Simulation summary

GaN with 8.33% cation-site In doping in the layered-hexagonal (h-BN-type) phase, layers held planar, lattice-matched in plane to wurtzite (0001), biaxially strained by 0%, one SQS supercell (Ga44In4N48) by LDA (remark: not checked against measurements) => energy relative to the wurtzite film 570.0 meV per formula unit